{"formula": "Z phase (NbCrN)", "case": "vanadium substituting for Nb, doped with 25% vanadium", "xc": "vdW-DF-cx", "density of electronic states g(E) within roughly 0.4 eV on either side of the Fermi level [states/eV per atom]": 0.459}
{"formula": "Ga4AlSb5", "sg": "I-4m2", "xc": "r2SCAN meta-GGA", "cell volume per atom [Å³/atom]": 29}
{"formula": "TiPtSe3Te", "sg": "P3m1", "case": "neutral H interstitial, 24-atom cell", "xc": "HSE06+D3(BJ)", "density of electronic states g(E) within roughly 0.4 eV on either side of the Fermi level [states/eV per atom]": 0.290}
{"formula": "CaMgF₄", "case": "(001) thin film, around 8 Å in thickness, indices relative to the ordered structure's axes, outermost F exchanged for H", "xc": "HSE06 hybrid DFT", "valence band maximum below the vacuum level [eV]": 6.4}
{"formula": "(112̄0) CsScGeBr₆ surface", "sg": "P312", "case": "slab thickness = 14.0 Å", "xc": "r2SCAN meta-GGA", "EA [eV]": 3.5}
{"formula": "trigonal Fe₃B₇O₁₃Cl boracite", "case": "V_B (q = 0) (site 2 of 3), calculated in a cell of 48 atoms", "xc": "HSE06 hybrid DFT", "calculated E_LUMO − E_HOMO [eV]": 0.547, "total spin moment m_s of the cell [μB]": 27, "highest spin magnetic moment among all atomic sites [μB]": 3.913}
{"formula": "BeHg₂S₃", "sg": "Cmc2₁", "xc": "DFT-LDA", "calculated band gap [eV]": 0.7}
{"formula": "(100) VAlO₃ surface", "sg": "P2₁/m", "case": "slab thickness = 19.6 Å", "xc": "r2SCAN meta-GGA", "remark": "not the ground state", "valence band maximum below the vacuum level [eV]": 5.0}